Computed values

- amorphous HfO2 with 6.7 OH per nm², reaction [C5H9O2]* + HfCl4 → Cl* + [C5H9O2]HfCl3* at a full inhibitor layer of pivalic acid (bound by tBuCOOH + OH* → C5H9O2* + H2O; 3.3 per nm²), 1.19 nm² cell: ωB97M-V//r2SCAN+rVV10 (remark: not checked against measurements; one patch of a glass that a learned potential made) energy change of reaction from isolated reactants to adsorbed products -1.88 eV
- bare TiN(100), reaction RuO4 → RuO3* + O* at a full inhibitor layer of acetic acid (bound by AcOH → C2H3O2* + ½ H2; 5.6 per nm²), less one molecule per cell,, 1.78 nm² cell: rev-vdW-DF2//r2SCAN+rVV10 (remark: not checked against measurements; its electronic state is in doubt) energy change of reaction from isolated reactants to adsorbed products -3.65 eV
- bare W(110) surface, reaction AlMe3 → AlMe2* + Me* (AlMe3 = trimethylaluminium) at a full inhibitor layer of butanethiol (bound by BuSH → C4H9S* + ½ H2; 6.1 per nm²), less one molecule per cell,, in-plane cell area 1.48 nm²: r2SCAN+rVV10 (remark: not checked against measurements; the inhibitors move aside, over an unknown barrier; the reference layer relaxed to a lower form) energy change of reaction from isolated reactants to adsorbed products -1.30 eV
- H-terminated Ru(0001) with one H atom in every fcc hollow, reaction Ru(tmm)(CO)3 → C7H5O3Ru* + H* (by C-H scission; Ru(tmm)(CO)3 = tricarbonyl(trimethylenemethane)ruthenium), in-plane cell area 1.01 nm²: rev-vdW-DF2//r2SCAN+rVV10 (remark: not checked against measurements) energy change of reaction from isolated reactants to adsorbed products 1.32 eV
- hydroxylated wz-ZnO(0001) slab with a bridging OH surface density of 5.6 nm⁻², reaction MoO2Cl2 → MoO2Cl* + Cl* at a full inhibitor layer of aniline (bound by aniline + OH* → C6H6N* + H2O; 4.9 per nm²), less one molecule per cell,, in-plane cell area 1.44 nm²: HSE06-D3(BJ)//r2SCAN+rVV10 (remark: not checked against measurements; in the adsorbed product the ligand only bridges to the surface; other bonds change too; the polar slab has an unscreened field) energy change of reaction from isolated reactants to adsorbed products -1.57 eV
- hydroxylated rutile SnO2(110), with 4.7 terminal OH and 4.7 bridging OH per nm², reaction O-H* + Ru(EtCp)2 → O-Ru(EtCp)* + EtCpH (Ru(EtCp)2 = bis(ethylcyclopentadienyl)ruthenium) at a full inhibitor layer of (dimethylamino)trimethylsilane (bound by SiMe3(NMe2) + H* → SiC3H9* + C2H7N; 2.3 per nm²), less one molecule per cell,, in-plane cell area 1.29 nm²: rev-vdW-DF2//r2SCAN+rVV10 (remark: not checked against measurements; sensitive to the slab's thickness) energy change of reaction from isolated reactants to adsorbed products 0.49 eV, reaction energy including product desorption, relative to the separated reactants 2.00 eV
- hydroxylated monoclinic ZrO2(-111), with 4.5 bridging OH per nm², reaction Ru(acac)3 → RuC15H21O6* (in which its C bonds to the surface's O; Ru(acac)3 = tris(acetylacetonato)ruthenium), 1.33 nm² cell: optB88-vdW//r2SCAN+rVV10 (remark: not checked against measurements) energy change of reaction from isolated reactants to adsorbed products -1.48 eV
- amorphous Al2O3 surface with an OH density of 7.2 nm⁻², reaction [C7H5O2]* + MoCl5 → Cl* + [C7H5O2]MoCl4* at a full inhibitor layer of benzoic acid (bound by PhCOOH + OH* → C7H5O2* + H2O; 4.5 per nm²), less one molecule per cell,, in-plane cell area 1.11 nm²: rev-vdW-DF2//r2SCAN+rVV10 (remark: not checked against measurements; a chelated product may be lower; a product has no bond to the surface, and might desorb; one patch of a glass that a learned potential made; other bonds change too; the slab has a lower form) energy change of reaction from isolated reactants to adsorbed products 0.18 eV
- amorphous SiO2 surface with an OH density of 4.1 nm⁻², reaction O-[C10H23Si]* + HfCl4 → O-HfCl3* + [C10H23Si]Cl at a full inhibitor layer of (dimethylamino)dimethyl(octyl)silane (bound by SiMe2(nOct)(NMe2) + H* → SiC10H23* + C2H7N; 2.8 per nm²), in-plane cell area 1.45 nm²: r2SCAN+rVV10 (remark: not checked against measurements; one patch of a glass that a learned potential made; the slab has a lower form) energy change of reaction from isolated reactants to adsorbed products 1.23 eV, reaction energy including product desorption, relative to the separated reactants 0.83 eV
- bare Cu(111) surface, reaction Rh(acac)3 → Rh(acac)2* + acac* (Rh(acac)3 = tris(acetylacetonato)rhodium), in-plane cell area 1.48 nm²: rev-vdW-DF2//r2SCAN+rVV10 (remark: not checked against measurements) ΔE_rxn (separated reactants → adsorbed products, surface annealed) -1.57 eV
- bare Mo(110), reaction [C12H28NSi]* + MoO2Cl2 → Cl* + [C12H28NSi]MoO2Cl* at a full inhibitor layer of (dimethylamino)dimethyl(octyl)silane (bound by SiMe2(nOct)(NMe2) → SiC12H28N* + ½ H2; 2.6 per nm²), 1.54 nm² cell: optB88-vdW//r2SCAN+rVV10 (remark: not checked against measurements) energy change of reaction from isolated reactants to adsorbed products -0.63 eV
- amorphous MoO3 with 4.1 OH per nm² (a model of molybdenum's native oxide), carrying the product of Ru(dmbd)(CO)3 → Ru(dmbd)(CO)2* + CO, reaction Ru(dmbd)(CO)2* + H2 → Ru(dmbd)(CO)2(H2) (which leaves the surface), in-plane cell area 1.46 nm²: r2SCAN+rVV10 (remark: not checked against measurements; a structure isn't fully relaxed; its electronic state is in doubt; one patch of a glass that a learned potential made; the precursor's own reaction is doubtful) energy change of reaction from isolated reactants to adsorbed products 0.18 eV, desorption energy of the gaseous by-product 1.11 eV
- amorphous Ta2O5 surface with 4.7 OH per nm², after Mo(C6H6)2 adsorption via H transfer from O-H* to a C6H6 ligand, giving O-Mo(C6H6)(C6H6·H)*, reaction Mo(C6H6)(C6H6·H)* + H2 → MoH(C6H6)* + C6H6·H2, in-plane cell area 1.27 nm²: rev-vdW-DF2//r2SCAN+rVV10 (remark: not checked against measurements; one patch of a glass that a learned potential made; the slab has a lower form) energy change of reaction from isolated reactants to adsorbed products -0.46 eV, reaction energy including product desorption, relative to the separated reactants 1.54 eV, reaction energy from the separated reactants to the separated products, with the surface annealed 1.19 eV, desorption energy of the gaseous by-product 2.00 eV
- clean TiC(100) surface, reaction [C4H9S]* + Ru(EtCp)2 → EtCp* + [C4H9S]Ru(EtCp) (Ru(EtCp)2 = bis(ethylcyclopentadienyl)ruthenium) at a full inhibitor layer of butanethiol (bound by BuSH → C4H9S* + H*; 2.5 per nm²), less one molecule per cell,, in-plane cell area 1.21 nm²: optB88-vdW//r2SCAN+rVV10 (remark: not checked against measurements) reaction energy including product desorption, relative to the separated reactants 1.94 eV
- 4H-SiC(0001):H (one Si–H bond per topmost Si), reaction Si-H* + MoCl5 → Si-Cl* + MoHCl4, in-plane cell area 0.98 nm²: HSE06-D3(BJ)//r2SCAN+rVV10 with a CCSD(T) cluster correction (remark: not checked against measurements; on the hexagonally stacked one of this polytype's two terraces) energy change of reaction from isolated reactants to adsorbed products -1.09 eV, reaction energy including product desorption, relative to the separated reactants -0.56 eV, desorption energy of the gaseous by-product 0.53 eV
- bare Ir(111) surface, reaction Ru(EtCp)2 → Ru(EtCp)* + EtCp* (Ru(EtCp)2 = bis(ethylcyclopentadienyl)ruthenium), in-plane cell area 1.02 nm²: rev-vdW-DF2//r2SCAN+rVV10 (remark: not checked against measurements) ΔE_rxn (separated reactants → adsorbed products, surface annealed) -2.89 eV